Simulation summary

4H-SiC, nearest-neighbor Mg(Si)–Va(C) pair, 4H polytype, Si(h) and C(k) sites, q = +1, S = 1/2, ~C1 / PBEsol on HSE06 geometries / net spin on all the C atoms: 0.86 electrons / net spin on all the Mg atoms: 0.05 electrons / net spin on all the Si atoms: 0.09 electrons
bare Cu(100), ordered monolayer of the phosphonic acid C4H11O3P (R-PO(OH)2 → RPO3* + H2, R = butyl), 3.94 molecules per nm², 1 per cell / rev-vdW-DF2 (remark: this kind of calculation missed its lab check) / monolayer thickness (from the uncoated surface's top atom to the molecules', not counting H): 6.4 Å
layered hexagonal (held flat) GaN with Be on 12.5% of the cation sites and compensating vacancies on 4.17% of the N sites, stress-free, one quasi-random Ga42Be6N46 cell / r2SCAN+rVV10 / mean Bader charge of Ga: 1.69 e / mean Bader charge of Be: 1.73 e / mean Bader charge of N: -1.77 e
gaseous Bi(SH), name: (sulfanyl)bismuth / PBE0-D3(BJ)//ωB97X-D3(BJ) (remark: not checked against measurements) / vertical ionization energy: 7.77 eV / adiabatic ionization energy: 7.78 eV / vertical electron affinity: 1.30 eV / adiabatic electron affinity: 1.41 eV / anion vertical detachment energy: 1.41 eV
bare WC(0001), ending in W, reaction H2 → H* + H*, A = 0.88 nm², P = 10 Pa / transition-state theory on rev-vdW-DF2//r2SCAN+rVV10 (remark: r2SCAN+rVV10 missed its lab check on barriers; assumes that the H is carried off) / log10 of the net rate per site in s⁻¹, ignoring competing reactions (150 °C): 5.2 / log10 of the net rate per site in s⁻¹, ignoring competing reactions (250 °C): 5.1 / log10 of the net rate per site in s⁻¹, ignoring competing reactions (350 °C): 4.9 / log10 of the net rate per site in s⁻¹, ignoring competing reactions (450 °C): 4.8
substitutional aluminum on an hafnium site in a-Hf41Si11N48, mean of the per-site values / DFT (r2SCAN) (remark: not checked against measurements; a learned potential made the glass; some hops end in hardly any well; sites were chosen for an easy hop of the host's atom) / barrier to hop into a neighbouring Hf vacancy: 0.63 eV
TiN (100), bare, reaction MoCp2H2 → C10H11Mo* + H* (by C-H scission, with the H going to the surface's N; MoCp2H2 = bis(cyclopentadienyl)dihydridomolybdenum), A = 1.16 nm², P = 10 Pa / transition-state theory on rev-vdW-DF2//r2SCAN+rVV10 (remark: this method missed its lab check on sticking probabilities; a higher saddle may lie on the way; crowded by its periodic images; the adsorbed molecule has a nearly broken bond; with estimated vibrations) / log10 of the rate constant of the reaction from the adsorbed state in s⁻¹ (250 °C): 1.7
product complex of the gas-phase ligand exchange Al(CH3CH(CH3)O)(CH3)2 + Zn(C2H5)2 → Al(C2H5)(CH3)2 + Zn(CH3CH(CH3)O)(C2H5), 2S+1 = 1 / PW6B95-D3(BJ)//ωB97X-D3(BJ) (remark: not checked against measurements) / enthalpy at 298 K relative to the separated reactants: -90.3 kJ/mol
elementary step CH3N* + * → CH2N* + H* on TaSi2(10-12) with Si termination / r2SCAN+rVV10//rev-vdW-DF2 (remark: the same calculation in rev-vdW-DF2 missed its lab check; the surface itself rearranges) / activation barrier from the adsorbed reactant: 1.05 eV
GeSi3 (#115), point defect Al(Ge), alloy with ordered site occupancies / r2SCAN with HSE06 band edges (remark: this method missed its lab check) / highest stable charge: 0.00 e / lowest stable charge: -1 e
amorphous In-Ga-Zn-O (In:Ga:Zn = 2:1:3), metal atom (of those within 4 Å) whose 1s level changes most at an O vacancy (charge +2) / r2SCAN ΔSCF (remark: not checked against measurements; a learned potential made the glass; without the cell's charged background, about 0.2 eV higher per unit of positive charge; some sites include a lasting rearrangement of the glass) / core-level Zn 2p binding-energy shift (relative to its element's mean in the defect-free film, mean over 4 sites where that is Zn): 0.71 eV / core-level Zn 2p binding-energy shift (relative to its element's mean in the defect-free film, lowest of 4 sites where that is Zn): 0.13 eV / core-level Zn 2p binding-energy shift (relative to its element's mean in the defect-free film, highest of 4 sites where that is Zn): 1.15 eV
W at the coincidence interface of Ru(0001) with Al-terminated α-Al2O3(0001), one impurity atom per 0.76 nm², near-coincidence match of 3:1 surface cells, in-plane rotation 30°, misfit accommodated by straining Al2O3 -1.6% and -1.6% / DFT (r2SCAN) (remark: not checked against measurements; an idealized interface, with no sites tried inside the Al2O3; the cell's two interfaces act on each other across the thin layer) / segregation energy from a substitutional site in bulk Ru (negative if bound) (most stable site): -0.41 eV
Kr–Te pair (neutral atoms, isolated), lowest-lying state found, measured from the free-atom dissociation limit / scalar-relativistic r2SCAN (remark: not checked against measurements) / interaction energy (1.3 Å apart): 75.44 eV / interaction energy (1.4 Å apart): 52.15 eV / interaction energy (1.5 Å apart): 35.92 eV / interaction energy (1.6 Å apart): 24.65 eV / interaction energy (1.8 Å apart): 11.55 eV / interaction energy (2 Å apart): 5.465 eV
gaseous AlCl3⁻, doublet, anion of: aluminium trichloride / ωB97X-D3(BJ) / zero-point energy: 0.108 eV
Pd_Mo defect in a free-standing 2H-MoS2 monolayer / r2SCAN+rVV10 (remark: not checked against measurements) / formation energy when neutral (from fcc Pd and bcc Mo): 5.18 eV
gaseous MoOFCl⁺, doublet, cation of: chlorofluorooxomolybdenum / ωB97X-D3(BJ) / zero-point energy: 0.190 eV